Simulation summary

Compound  Space group  System  Method  Remark  Result
bixbyite indium(III) oxide  No. 206  Ti-for-In substitution adjacent to a C-for-O substitution  HSE06 hybrid DFT  C_O–Ti_In(+7) has rearranged away from the named sites; the host may rearrange around C_O–Ti_In(+7); C_O–Ti_In(+7) may not be converged; the host may rearrange around C_O–Ti_In(+5); C_O–Ti_In(+5) may not be converged  (+5/+7) defect level above the top of the valence band 1.15 eV; (+5/+7) defect level below the bottom of the conduction band 1.45 eV
tetragonal germania  -  Ga-for-Ge substitution adjacent to an Al-for-Ge substitution  HSE06 hybrid DFT  -  Eb (Al_Ge⁰ + Ga_Ge⁰ ⇌ (Al_Ge-Ga_Ge)⁰, positive means attraction) 0.25 eV; Eb (Al_Ge⁰ + Ga_Ge⁻¹ ⇌ (Al_Ge-Ga_Ge)⁻¹, positive means attraction) 0.25 eV; Eb (Al_Ge⁻¹ + Ga_Ge⁻¹ ⇌ (Al_Ge-Ga_Ge)⁻², positive means attraction) -0.36 eV
tetragonal SrCu₂Sb₂(112) slab  No. 129  CuSb termination above Sr₂Cu₂Sb₂  r2SCAN meta-GGA  -  direction-averaged surface stress (tensile positive) 0.7 N/m
hexagonal Li₄Ba(101̄1) slab  No. 194  Li termination above Li and Li and, on the other side, 2 Li termination above Ba  r2SCAN meta-GGA  -  avg. surface energy γs 0.44 J m-2; mean direction-averaged surface stress (tensile positive) 0.2 N/m